Simulation summary

Task: estimate the DFT (PBEsol) result for the (110) surface of Rh2InGa (space group P4/mmm).
Answer: WF 4.68 eV